Simulation summary

Fe₅Sn [P3̄m1, no. 164] by PET-OMat-S (machine-learned potential) -> formation energy per atom 0.0 eV/atom
LaPdAuAg [R3m, no. 160] by mBEEF -> formation energy per atom -0.7 eV/atom
Al₃As₂Sb [P3m1, no. 156] by PBEsol+D3 -> formation energy per atom -0.3 eV/atom
CsPdI₃ [C2/m, no. 12] by SevenNet-0 (machine-learned potential) (remark: doubtful: it relaxed to a cell whose proportions differ from the given one's by over 8%) -> formation energy per atom -0.9 eV/atom
SrMgPd2Zn [I-4m2] by PET-MAD-S 1.6 (machine-learned potential) -> formation energy per atom -0.6 eV/atom
Sc2TiSe4 [Cmmm] by DFT (r2SCAN) (remark: doubtful) -> formation energy per atom -1.8 eV/atom
LuTaN₂ [P6₃/mmc, no. 194] by optB88-vdW -> formation energy per atom -2.0 eV/atom
NbRh [P4/mmm, no. 123] by DFT (r2SCAN) -> formation energy per atom -0.5 eV/atom